According to r2SCAN+rVV10, glassy niobium titanium lanthanum oxide (Ti/(Nb+Ti+La) = 0.34, La/(Nb+Ti+La) = 0.26) (remark: a learned potential made the glass) has a ρ of 4.834 g/cm³, a modulus of elasticity of 79.439 GPa, an average cation coordination of 6.171, a bond length (mean) of 2.144 Å and an energy of formation ΔEf of -3.266 eV atom⁻¹. According to r2SCAN+rVV10, amorphous Si66Al34 oxynitride with 35% N (remark: a learned potential made the glass) has a ρ of 2.80 g/cm³. According to r2SCAN+rVV10, glassy tantalum bismuth germanium oxide (Bi/(Ta+Bi+Ge) = 0.45, Ge/(Ta+Bi+Ge) = 0.05) (remark: a learned potential made the glass) has an ion-clamped dielectric constant of 4.58 and a static dielectric constant ε0 of 25.3. According to r2SCAN with HSE06's shift, glassy IGO (In:Ga = 65:35) (remark: a learned potential made the glass) has a refractive index n at λ = 633 nm of 2.060. According to r2SCAN with HSE06's shift, glassy hafnium lanthanum zirconium tantalum oxide (La/(Hf+La+Zr+Ta) = 0.31, Zr/(Hf+La+Zr+Ta) = 0.22, Ta/(Hf+La+Zr+Ta) = 0.09) (remark: a learned potential made the glass) has a calculated band gap energy by the Tauc method of 5.123 eV and a refractive index n at λ = 633 nm of 2.082. At the r2SCAN with HSE06's shift level, glassy silicon calcium aluminum oxide (Ca/(Si+Ca+Al) = 0.39, Al/(Si+Ca+Al) = 0.18) (remark: a learned potential made the glass) shows a calculated band gap energy by the Tauc method of 6.388 eV and a refractive index n at λ = 633 nm of 1.623. At the r2SCAN+rVV10 level, glassy Te-Sb-Se (34 at.% Sb and 27 at.% Se, balance Te) (remark: a learned potential made the glass) shows a ρ of 5.593 g/cm³, a modulus of elasticity of 20.481 GPa, a mean coordination number (MCN) of 2.560, a bond length (mean) of 2.780 Å and an energy of formation ΔEf of -0.070 eV atom⁻¹. According to r2SCAN with HSE06's shift, glassy hafnium scandium aluminum oxide (Sc/(Hf+Sc+Al) = 0.24, Al/(Hf+Sc+Al) = 0.14) (remark: a learned potential made the glass) has a calculated band gap energy by the Tauc method of 5.510 eV and a refractive index n at λ = 633 nm of 2.049. According to r2SCAN, non-crystalline Fe-B-Si (28 at.% B and 10 at.% Si, balance Fe) (remark: a learned potential made the glass) has a harmonic specific heat at 500 K of 0.570 J/(g K) and a harmonic specific heat at 600 K of 0.583 J/(g K). At the r2SCAN level, non-crystalline Co-Fe-Hf (31 at.% Fe and 15 at.% Hf, balance Co) (remark: a learned potential made the glass; some cells are partly ordered) shows a harmonic specific heat at 500 K of 0.320 J/(g K) and a harmonic specific heat at 600 K of 0.323 J/(g K). At the HSE06 level, a substitutional Sn impurity at the Si site in glassy HfSiO4 (remark: this method missed its lab check; a learned potential made the glass) shows a σ[ε_vert(+1→0) − E_VBM] over sites of 0.25 eV, a σ[ε_vert(-1→0) − E_VBM] over sites of 0.52 eV, a σ[ε_vert(-1→-2) − E_VBM] over sites of 0.55 eV and a σ[ε_vert(-2→-1) − E_VBM] over sites of 0.19 eV. At the r2SCAN+rVV10 level, glassy SiSrON (36.2 at.% Si, 5.4 at.% Sr, 19.3 at.% O and 39.1 at.% N) (remark: a learned potential made the glass) shows an ion-clamped dielectric constant of 3.46 and a static dielectric constant ε0 of 8.49.